First-principles data

Within r2SCAN with half a core hole, an O atom (neighbours In at 2.09 Å (which has 5 O), In at 2.09 Å (5 O), Zn at 2.17 Å (5 O), In at 2.39 Å (7 O)) in amorphous In-Ga-Zn oxide (In:Ga:Zn = 3:2:1) (defect-free, quenched sample 6, 1 eV broadening, energy scale calibrated to ZnO's measured peak) (remark: not checked against measurements; a learned potential made the glass) is found to have an O K-edge XAS peak cross-section (1st of 5 peaks) of 1.12 Mb, a σ_peak (O K-edge, 2nd of 5 peaks) of 1.01 Mb, an absolute height of the 3rd of 5 oxygen K-edge absorption peaks of 0.62 Mb, a σ_peak (O K-edge, peak 4 of 5) of 0.63 Mb and a σ_peak (O K-edge, peak 5 of 5) of 0.52 Mb.
An O atom (neighbours In at 2.16 Å (which has 6 O), In at 2.17 Å (6 O), In at 2.29 Å (6 O), In at 2.32 Å (6 O), In at 2.53 Å (6 O)) in amorphous In₂O₃ (a-In₂O₃) (quenched structure 5, no defects, broadening of 1 eV, energy axis shifted so the ZnO peak matches experiment) was studied in r2SCAN with half a core hole (remark: not checked against measurements; a learned potential made the glass), where its O K-edge XAS peak cross-section (1st of 2 peaks) equals 1.21 Mb and its σ_peak (O K-edge, 2nd of 2 peaks) equals 1.12 Mb.
Within r2SCAN with a full core hole, an O atom (neighbours Ga at 1.89 Å (which has 4 O), In at 2.25 Å (6 O), In at 2.26 Å (6 O), In at 2.36 Å (6 O)) in a-InGaO (In:Ga = 2:1) (quenched structure 8, no defects, broadening of 1 eV, energy axis shifted so the ZnO peak matches experiment) (remark: not checked against measurements; a learned potential made the glass) is found to have an O K-edge XAS peak cross-section (1st of 3 peaks) of 1.19 Mb, a σ_peak (O K-edge, 2nd of 3 peaks) of 0.92 Mb and an absolute height of the 3rd of 3 oxygen K-edge absorption peaks of 1.00 Mb.
Within LAK with a full core hole on r2SCAN geometries, an O atom (neighbours Ga at 1.89 Å (which has 5 O), Ga at 1.91 Å (5 O), Zn at 2.09 Å (4 O), Zn at 2.32 Å (5 O); 3.71 Å from the defect) at an O vacancy (charge +2; the missing O was bonded to 1 Ga and 3 Zn; nearest metals Ga at 2.1 Å, Zn at 2.7 Å, Zn at 2.8 Å, Zn at 2.9 Å and Ga at 3.2 Å) in amorphous Ga-Zn oxide (Ga:Zn = 1:1) (1 eV broadening, energy scale calibrated to ZnO's measured peak) (remark: not checked against measurements; a learned potential made the glass; includes a lasting rearrangement of the glass) is found to have an O K-edge XAS peak cross-section (1st of 2 peaks) of 1.24 Mb and a σ_peak (O K-edge, 2nd of 2 peaks) of 0.64 Mb.
An O atom (of a hydroxyl; neighbours Ga at 1.89 Å (which has 4 O), In at 2.17 Å (5 O); H at 0.977 Å; 0.98 Å from the defect) at interstitial H (charge +1; as a hydroxyl; nearest metals Ga at 2.5 Å, Ga at 2.7 Å, In at 2.8 Å, Ga at 3.3 Å and Ga at 3.9 Å) in low-density a-InGaZnO₄ (ρ = 4.75 g/cm³) (convolved with a 1 eV broadening function, energies calibrated on the observed peak of ZnO) was studied in r2SCAN with a full core hole (remark: not checked against measurements; a learned potential made the glass; includes a lasting rearrangement of the glass), where its O K-edge XAS peak cross-section (1st of 3 peaks) equals 1.22 Mb, its σ_peak (O K-edge, 2nd of 3 peaks) equals 1.06 Mb and its absolute height of the 3rd of 3 oxygen K-edge absorption peaks equals 0.42 Mb.
An O atom (of a hydroxyl; neighbours Ga at 1.91 Å (which has 4 O), Ga at 1.97 Å (5 O); H at 0.999 Å; 1.0 Å from the defect) at interstitial H (charge +1; as a hydroxyl; nearest metals Ga at 2.3 Å, Ga at 2.4 Å, Ga at 2.5 Å, In at 3.1 Å and In at 3.2 Å) in a-InGaO (In:Ga = 1:5) (convolved with a 1 eV broadening function, energies calibrated on the observed peak of ZnO) was studied in LAK with a full core hole on r2SCAN geometries (remark: not checked against measurements; a learned potential made the glass), where its O K-edge XAS cross section at the maximum of the sole peak equals 1.71 Mb.
Within r2SCAN with a full core hole, an O atom (neighbours Zn at 1.94 Å (which has 4 O), In at 2.04 Å (5 O), In at 2.05 Å (5 O); 3.08 Å from the defect) at an O vacancy (charge 0; the missing O was bonded to 2 In and 1 Zn; nearest metals Zn at 1.7 Å, In at 1.9 Å, In at 2.1 Å, In at 3.3 Å and Zn at 3.5 Å) in amorphous oxide with a metal composition of In:Ga:Zn = 2:1:3 (convolved with a 1 eV broadening function, energies calibrated on the observed peak of ZnO) (remark: not checked against measurements; a learned potential made the glass; it may ionize in a larger cell) is found to have an O K-edge XAS peak cross-section (1st of 2 peaks) of 0.66 Mb and a σ_peak (O K-edge, 2nd of 2 peaks) of 0.92 Mb.
Within r2SCAN with a full core hole, an O atom (neighbours Zn at 1.98 Å (which has 4 O), Zn at 2.04 Å (4 O), In at 2.20 Å (6 O), In at 2.24 Å (5 O)) in amorphous In-Zn oxide (In:Zn = 1:3) (defect-free, quenched sample 6, 1 eV broadening, energy scale calibrated to ZnO's measured peak) (remark: not checked against measurements; a learned potential made the glass) is found to have an O K-edge XAS peak cross-section (1st of 2 peaks) of 1.07 Mb and a σ_peak (O K-edge, 2nd of 2 peaks) of 0.45 Mb.